{"compound": "Co2Pt2Cu3 (001)", "space_group": "C2/m, monoclinic", "system": "11.9 Å film", "method": "PBEsol+DMFT", "largest long-lived d-shell local moment in the paramagnetic state [μ_B]": 1.845, "max. d-shell μ_inst [μ_B]": 1.951}
{"compound": "Mg2Pd3Sn3 (11-20)", "space_group": "P63/mcm, hexagonal", "system": "7.9 Å film", "method": "r2SCAN meta-GGA", "calculated energy band gap [eV]": 0.00}
{"compound": "TaGe", "space_group": "P213", "system": "(001) surface, 12.7 Å film", "method": "HSE12", "calculated energy band gap [eV]": 0.00}
{"compound": "Rb2SnTe5", "space_group": "Fmmm, orthorhombic", "system": "I replacing Te (I_Te) (6-fold site), 1 in 20", "method": "HSE06 hybrid DFT", "calculated largest energy gap near the Fermi level [eV]": 0.637, "calculated energy separation between the highest filled and lowest empty states [eV]": 0.000}
{"compound": "AlCu (010)", "space_group": "P21/m, monoclinic", "system": "6.0 Å film", "method": "r2SCAN meta-GGA", "electron work function [eV]": 4.71}
{"compound": "HfNbCS", "space_group": "P-6m2, hexagonal", "method": "HSE06 hybrid DFT", "remark": "doubtful: it includes the strain energy of another functional's geometry", "ΔHf [eV per atom]": -1.22}
{"compound": "CoTeI", "space_group": "C2/m, monoclinic", "method": "HSEsol", "calculated energy band gap [eV]": 0.90}
{"compound": "YRu6As4", "space_group": "P-6m2, hexagonal", "system": "Ge replacing As (Ge_As) (9-fold site), 1 in 12", "method": "DFT (PBEsol)", "ΔE_sub [eV]": 0.22}
{"compound": "CaZr4Zn5 (101)", "space_group": "P4/mmm, tetragonal", "system": "9.9 Å film", "method": "HSEsol", "electron work function [eV]": 3.66}
{"compound": "InGa2AsSb2", "space_group": "Cm, monoclinic", "method": "r2SCAN meta-GGA", "ΔHf [eV per atom]": -0.27}
{"compound": "MgTi4N5", "space_group": "Immm, orthorhombic", "method": "r2SCAN meta-GGA", "mean density of states in a window of roughly ±0.2 eV centred on EF [states/eV per atom]": 0.314}
{"compound": "Hf3CSb", "space_group": "Cmcm", "system": "B substituting for C, 1 in 6", "method": "r2SCAN meta-GGA", "a-axis length [angstrom]": 3.541, "lattice parameter b [angstrom]": 11.45, "c [angstrom]": 8.930, "mean distance between the dopant and its 6 nearest neighbours [angstrom]": 2.352, "change in cell volume per atom [%]": 0.711}
{"compound": "YSc3C2S2", "space_group": "P3m1", "system": "neutral C vacancy (next to 3 Sc and 3 Y), 32-atom cell, from the pure elements", "method": "HSE06 hybrid DFT", "remark": "doubtful: it includes the strain energy of another functional's geometry", "ΔEf [eV]": 1.60}
{"compound": "Ti2Pt2Se7Te", "space_group": "Pm, monoclinic", "system": "neutral Se monovacancy (V_Se) (site 6 of 7), 24-atom cell, from the pure elements", "method": "r2SCAN meta-GGA", "remark": "doubtful: it includes the strain energy of another functional's geometry", "ΔEf [eV]": 1.75}
{"compound": "Ta3Sn", "space_group": "Pm-3n, cubic", "system": "Y replacing Ta (Y_Ta), 1 in 24", "method": "MS-PBEl", "mean density of states in a window of roughly ±0.4 eV centred on EF [states/eV per atom]": 0.957}
{"compound": "MgZn5Se4Te2 (10-10)", "space_group": "P31m, trigonal", "system": "18.5 Å film", "method": "HISS", "calculated energy band gap [eV]": 2.98}